{"compound": "TiAlN2", "space_group": "I41/amd", "system": "B trapped at a vacancy of Ti, B next to 3 N, one Al atom moved from its own site to a site of Ti, including the vacancy's formation, B taken from B2H6 with release of H2, removed Ti referred to the pure element", "method": "RPBE on rescaled r2SCAN geometries", "remark": "not checked against measurements", "solution energy E_sol excluding zero-point energy [eV]": 3.68, "ZPE-corrected solution energy (ZPE from r2SCAN) [eV]": 3.40}
{"compound": "Ti2N (dititanium nitride)", "space_group": "P42/mnm, tetragonal", "system": "Cr interstitial", "method": "r²SCAN", "remark": "not checked against measurements", "E_sol(Cr) vs. bulk Cr [eV]": 4.92}
{"compound": "RhSi (rhodium silicide)", "space_group": "Pnma, orthorhombic", "system": "Ta interstitial", "method": "r²SCAN", "remark": "not checked against measurements; it pushes an atom of Rh off its site", "E_sol(Ta) vs. bulk Ta [eV]": 3.84}
{"compound": "VSi2", "space_group": "P6222", "system": "C trapped at a vacancy of V, C next to 4 Si and 1 V, including the vacancy's formation, C taken from CH4 with release of H2, removed V referred to the pure element", "method": "PBEsol on rescaled r2SCAN geometries", "remark": "not checked against measurements", "solution energy E_sol excluding zero-point energy [eV]": 6.49, "ZPE-corrected solution energy (ZPE from r2SCAN) [eV]": 5.95}